We ran DFT-r2SCAN on the 189Os Mössbauer parameters of O₇Os₂Rb₂Sr (I4/mmm) and found that its isomer shift against a source of ¹⁸⁹Ir (Os) is 0.25 mm/s.
When AlGa₃La₂Rh₄ (P4̄m2) is calculated with DFT-r2SCAN, the interband ε2 (0.5 eV) is 59, the interband ε2 (0.75 eV) is 52, the interband ε2 (1 eV) is 38, the interband ε2 (1.25 eV) is 30, the interband ε2 (1.5 eV) is 26 and the interband ε2 (2 eV) is 19.
When GePSc₄Te₂ (P2/m) is calculated with DFT-r2SCAN, the electrons per atom (filled shells, P 3p) is 4.1, the band centre from the Fermi level (filled shells, P 3p) is -3.39 eV, the electrons per atom (filled shells, Te 5s) is 1.7, the band centre from the Fermi level (filled shells, Te 5s) is -12.23 eV, the electrons per atom (filled shells, Te 5p) is 4.7 and the band centre from the Fermi level (filled shells, Te 5p) is -3.84 eV.
When As₂BiS₃Sc₆ (C2/m) is calculated with DFT-r2SCAN, the elastic constant (C44) is 80.4 GPa, the elastic constant (C55) is 49.8 GPa, the elastic constant (C66) is 49.0 GPa, the elastic constant (C15) is 12.8 GPa, the elastic constant (C25) is -9.1 GPa and the elastic constant (C35) is -7.7 GPa.
When Sr5PbTe6 (C2/m) is calculated with r2SCAN+rVV10, the volume is 36.6 Å³ per atom.
When VNi4Ru (Cmcm) is calculated with DFT-r2SCAN, the states at the Fermi level is 0.57 per eV per atom.
We ran DFT-r2SCAN on AlO₆TeY (P3̄1c) and found that its electrons per atom (filled shells, Te 5p) is 1.3, its band centre from the valence band top (filled shells, Te 5p) is -4.97 eV, its electrons per atom (filled shells, O 2p) is 5.0 and its band centre from the valence band top (filled shells, O 2p) is -2.09 eV.
When Na₃Sc₃Te₈Ti (R3̄m) is calculated with r2SCAN+rVV10, the calculated least direct gap is 0.25 eV and the calculated band gap with spin-orbit coupling is 0.00 eV.